1. Cd2TeSe (Cm), uniaxial strain ∥ [010]: -3%: vdW-DF-cx hole mass (harmonic mean over directions) 0.159 m_e, energy relative to the unstrained cell 2.967 meV/atom, uniaxial stress, positive in tension -0.984 GPa